| crystal | space group | case | method | remark | result |
|---|---|---|---|---|---|
| Pd8Au2Te | C2/m | (110) surface, 7.8 Å film | r2SCAN+SOC | - | density of states within about 0.2 eV of the Fermi energy 0.802 states/eV per atom |
| Li2YLuF8 | I-4, tetragonal | - | HSE06@PBE | - | theoretical E_g 10.34 eV |
| α-diniobium carbide(010) surface | Pnma, orthorhombic | 6.1 Å film | HSE06 | doubtful: it includes the strain energy of another functional's geometry | surface energy γ 3.41 J/m2 |
| Ag2CuAl4 | Imm2, orthorhombic | - | HSE06 | - | theoretical E_g 0.00 eV |
| ordered In0.75Al0.25Sb | C2/m, monoclinic | - | HSE06 | doubtful: it includes the strain energy of another functional's geometry | E_form 0.01 eV/atom |
| TiNbAl(11-20) surface | P63/mmc, hexagonal | 9.2 Å film | r2SCAN+rVV10 | - | workfunction 4.62 eV |
| gadolinium scandate | Pnma, orthorhombic | - | HISS | - | theoretical E_g 7.08 eV |
| lanthanum bromide | - | thin film exposing the (0001) face, about 11 Å thick, with I for the outermost Br | TASK | - | E_vac − E_CBM 3.03 eV |
| Pb2Sn4S3Se3 | P-3m1 | Te substituting for Se (next to 6 Sn), 1 in 9 | HSE06 | doubtful: the run may have ended in a false, metastable or unconverged electronic or spin state | theoretical E_gap (HOMO-LUMO) 0.156 eV |
| TaTiCo3Ru3 | Pm, monoclinic | - | r2SCAN+rVV10 | doubtful: it includes the strain energy of another functional's geometry | E_form -0.08 eV/atom |
| RbK2TeH | P4/mmm, tetragonal | - | GGA-PBEsol | - | total (electronic + ionic) dielectric constant 12.0 |
| cesium hexachlorocerate(IV) | Fm-3m, cubic | (111) face, 12.2 Å film | HSE06 | - | ionisation energy 7.96 eV |